Formula, Symmetry, Case, Method, Remark, Result
silicon, Fd-3m, "ordered alloy with Sb on 1 of 16 Si sites, neutral Si15Sb cell of symmetry F-43m, in shear on (111) along [11-2], other stresses relaxed", r2SCAN meta-GGA, -, change in volume when sheared to 42% strain -6.1 %; change in volume when sheared to 44.2% strain -6.8 %; change in volume when sheared to 45.5% strain -7.3 %; change in volume when sheared to 47.2% strain -7.9 %; change in volume when sheared to 49% strain -8.6 %
amorphous In-Ga-Zn oxide (In:Ga:Zn = 10:1:1), -, "Zn atom (bonded to 5 O; 3.62 Å from the defect) at an O vacancy (charge 0; the missing O was bonded to 4 In; nearest metals In at 1.7 Å, In at 2.3 Å, In at 2.6 Å, In at 2.7 Å and Ga at 3.4 Å)", r2SCAN meta-GGA, such values missed their lab check; a learned potential made the glass; it may ionize in a larger cell, ⁶⁷Zn NQCC (C_Q) 15.8 MHz; asymmetry parameter of the nuclear quadrupole interaction 0.68
a-InGaZnO4 with OH coverage of 6.9 nm⁻², -, "F atom (bonded to In of the surface; F-surface In 2.15 Å) of reacted ClF3 (split into ClF2O (with O from the slab, on In) and F (on In)), coverage 0.86 per nm²", PBEsol ΔSCF on r²SCAN+rVV10 geometries, "its lab check passed, but had no case like this; one small patch, and a learned potential made the glass; the surface is metastable, as it has a lower form; other products may be lower", "F 1s core-level binding energy (CLBE, from the surface's pre-adsorption vacuum level, aligned to one measured peak) 688.27 eV"
rutile tin dioxide, -, "tin vacancy (V_Sn), charge -3, spin 1/2, about C1 symmetry, nucleus: Sn with 6 O at 1.96 to 2.11 Å, 3.84 Å from the atom with the most spin", PBEsol on HSE06 geometries, -, N↑ − N↓ in the atom's Voronoi cell -0.001 electrons
"aqueous cleavage of the Sn-O bond of Sn(OH)3-OIn(OH)2(H2O) (a cluster model of an oxide of In, Ga, Zn or Sn, such as IGZO or ITO) by oxalic acid", -, "3 further explicit waters, etchant at 1 mol/L, a path on which the metal first binds the new group", PBE0-D3(BJ)/SMD//B3LYP-D4, "this method missed its lab check; the metal has fewer neighbors than in many solids, so may react far more easily than its film; the metal may hold too few waters; ωB97M-V's barriers on metals are below measured ones; forms with a further bridge, which can be much lower, were left out", Gibbs free energy barrier at 25 °C (largest rise from the reactants or any preceding minimum) 62.6 kJ mol⁻¹; log10 of the per-bond transition state theory rate in s⁻¹ at 25 °C in 1 M etchant 1.8
CoAl, Pm-3m, "free-standing 1.84 nm thick (100) film, 13 atomic layers, both faces Al-terminated", r²SCAN on rescaled PBEsol geometries, -, N(EF) 0.299 states/(eV atom)
H-terminated Si(001)-(2×1) except at the reaction site, -, "reaction BH2* + H* → BH* + H2(g) (elimination from an adsorbed fragment; the group's H leaves with the other site's H) at neighbouring atoms of two dimers in one row (Ge-BH2 and Ge-H), 2.36 nm² cell", HSE06-D3(BJ)//r²SCAN+rVV10 with a ωB97M-V cluster correction, not checked against measurements; a lower path may exist; other bonds change too; the path's product lies well above the lowest; the surface rearranged as it relaxed, reverse barrier height with respect to the products in their adsorbed state 1.04 eV
amorphous oxide of Ga and Zn in the atomic ratio 1:1, -, "O atom (of a hydroxyl; neighbours Ga at 1.90 Å (which has 3 O), Zn at 1.96 Å (4 O); H at 1.008 Å; 1.01 Å from the defect) at interstitial H (charge -1; as a hydroxyl; nearest metals Ga at 2.2 Å, Ga at 2.4 Å, Zn at 2.4 Å, Zn at 2.6 Å and Zn at 2.7 Å)", HSE06 on r²SCAN geometries, "such values missed their lab check; a learned potential made the glass; metals trap two of the electrons, and in HSE06 such forms are almost never as stable as charge +1; includes a lasting rearrangement of the glass", oxygen-17 quadrupolar coupling C_Q 4.61 MHz; asymmetry parameter of the nuclear quadrupole interaction 0.37
the aqueous cleavage of the Si-O bond of Si(OH)2F-OSiH3 (a cluster model of SiO2) by HF with acetic acid, -, "3 further explicit waters, etchant at 1 mol/L, its parts already together, associative path", r²SCAN-D4/SMD//B3LYP-D4, this method missed its lab check, "G(reactant complex) − G(separated reactants) at 25 °C 10.9 kJ mol⁻¹; ΔG‡(TS1) vs. separated reactants (Si–F formation, 25 °C) 32.3 kJ mol⁻¹; ΔG(INT1, adduct) at 25 °C relative to separated reactants 8.6 kJ mol⁻¹; G(TS2) − G(separated reactants) for H transfer at 25 °C 21.2 kJ mol⁻¹; second-intermediate free energy referenced to the free reactants (adduct, 25 °C) 25.8 kJ mol⁻¹; relative Gibbs energy of TS3 (Si-O scission, 25 °C, separated reactants = 0) 29.3 kJ mol⁻¹"
"Zr:HfO2, tetragonal P42/nmc, 75% cation-site substitution, dopants ordered into adjacent cation planes in turn perpendicular to the polar-phase b axis", -, "stress-free, Zr24Hf8O64 cell", HSE06 hybrid DFT, not checked against measurements, direction-averaged optical permittivity 4.67
gaseous GeMeI2, -, name: diiodo(methyl)germanium, ωB97M-V without VV10//ωB97X-D3(BJ), -, dipole moment 2.16 D
the (-401) twin boundary in β-Ga2O3, -, -, r2SCAN meta-GGA, not checked against measurements, EGB 0.981 J m-2; ΔV/A 0.09 Å
amorphous In-Ga oxide (In:Ga = 3:1), -, "O atom (bonded to 4 In; 2.29 Å from the defect) at an O vacancy (charge +2; the missing O was bonded to 4 In and 1 Ga; nearest metals Ga at 2.2 Å, In at 2.2 Å, In at 2.4 Å, In at 2.5 Å and In at 2.6 Å)", LAK on r²SCAN geometries, such values missed their lab check; a learned potential made the glass; includes a lasting rearrangement of the glass, oxygen-17 quadrupolar coupling C_Q 0.52 MHz
gaseous ZrCl4(OMe2), -, name: tetrachloro(dimethyl ether)zirconium, ωB97M-V without VV10//ωB97X-D3(BJ), not checked against measurements, electronic contribution to the mean static polarizability 19.0 Å³
reaction 1/2 [RuF5]2(g) + 5/3 SiH3CH3(g) → Ru(s) + 5/3 SiF3CH3(g) + 5/2 H2(g), -, -, RPBE//rev-vdW-DF2, "this method missed its lab check, putting depositions too far uphill", reaction energy (electronic) -9.70 eV; Gibbs free energy of reaction at 200 °C and 1 bar partial pressure of each gas -10.84 eV; Gibbs free energy of reaction at 300 °C and 1 bar partial pressure of each gas -11.06 eV; Gibbs free energy of reaction at 400 °C and 1 bar partial pressure of each gas -11.28 eV
CH2 on Si-terminated TaSi2(10-12), -, -, RPBE//rev-vdW-DF2, the same calculation in rev-vdW-DF2 missed its lab check; the surface itself rearranges, ΔE_form (ref. CH4(g) and H2(g)) 1.04 eV